cyclo[C(CHCH2)CHCHCHCH]* on Ru(0001) was studied in rev-vdW-DF2, where its d(C_ads–Ru_surf), shortest equals 2.15 angstrom and its r_max(C–C), adsorbate-internal bonds equals 1.48 angstrom.